First-principles data

reaction Rh(EtCp)(cod)* → Rh(EtCp)* + cod* on Rh(111) precovered with 5.7 NH per nm², 1.57 nm² cell, cod: 1,5-cyclooctadiene | optB88-vdW//rev-vdW-DF2 (remark: the same calculation in rev-vdW-DF2 missed its lab check on clean surfaces' barriers; the barrier may be too high, as the path starts above the reactants' lowest state; DFT didn't follow the whole path; it binds differently on the clean surface; the clean surface's value is doubtful) | E_TS(covered) − E_TS(clean), both relative to the gas phase: 1.45 eV
O2(ad) → 2 O(ad) on the dmpd-precovered Ru(10-15) surface, 1.2 dmpd per nm², 1.69 nm² cell, dmpd: 2,4-dimethylpentadienyl | r2SCAN+rVV10//rev-vdW-DF2 (remark: the same calculation in rev-vdW-DF2 missed its lab check on clean surfaces' barriers; the clean surface's value is doubtful; the clean surface's cell may differ in width) | E_TS(covered) − E_TS(clean), both relative to the gas phase: 0.01 eV
Mo(CO)2* dissociation into Mo(CO)* and CO* on C-precovered Mo(110) (11.6 C/nm²), 1.12 nm² cell | r2SCAN+rVV10//rev-vdW-DF2 (remark: the same calculation in rev-vdW-DF2 missed its lab check on clean surfaces' barriers; the layer has a lower arrangement that the search missed; the surface itself rearranges; counts from the reactant's rearranged layer; the search may have missed a lower arrangement of the layer; may include a further rebuilding of the surface; the clean surface's value is doubtful) | E_TS(covered) − E_TS(clean), both relative to the gas phase: 0.30 eV
reaction BH3* + Cl* → BH2* + HCl* on Ir(111) precovered with 7.8 Cl per nm², 1.03 nm² cell | rev-vdW-DF2 (remark: this method missed its lab check on clean surfaces' barriers; the layer rearranges into a higher form than its reference, and a lower one may exist; the search may have missed a lower arrangement of the layer; it binds differently on the clean surface; the clean surface's value is doubtful; further bonds break past the saddle) | E_TS(covered) − E_TS(clean), both relative to the gas phase: 1.58 eV